Computed values

Within vdW-DF3-opt1, Pb2GeSn (P3m1) is found to have a formation energy from the elements of 0.26 eV/atom.
MgZr6Sn (P-6m2) was studied in MS-B86bl, where its formation energy from the elements equals -0.21 eV/atom.
SnGe2SiO8 (P2/m, no. 10) was studied in MACE-MPA-0 (machine-learned potential), where its formation energy from the elements equals -1.97 eV/atom.
LaPt4Ag (F-43m) was studied in optB88-vdW, where its formation energy from the elements equals -0.76 eV/atom.
NaPS3 (Immm, no. 71) was studied in r2SCAN, where its formation energy from the elements equals -0.67 eV/atom.
GaAl2Zr6N3 (C2/m, no. 12) was studied in r2SCAN, where its formation energy from the elements equals -1.18 eV/atom.
Sn2InCu4Au (Pmm2, no. 25) was studied in LDA, where its formation energy from the elements equals 0.11 eV/atom.
Within HSE06, CdSrSi (P6_3/mmc, no. 194) is found to have a formation energy from the elements of -0.38 eV/atom.
Within PBEsol, Mn3Pb (P4mm) is found to have a formation energy from the elements of 0.46 eV/atom.
PtSnZr2S8 (P3m1, no. 156) was studied in rVV10, where its formation energy from the elements equals -1.09 eV/atom.
Within LDA, AlGa5P2As4 (R3, no. 146) is found to have a formation energy from the elements of -0.37 eV/atom.
CuIr2Mg3 (Cmmm, no. 65) was studied in PET-OMat-S (machine-learned potential), where its formation energy from the elements equals -0.28 eV/atom.